First-principles data

1. YBiTe3 (space group P21/m, #11): r2SCAN+rVV10 (remark: without LO-TO splitting) ω_max(Γ) 183 cm-1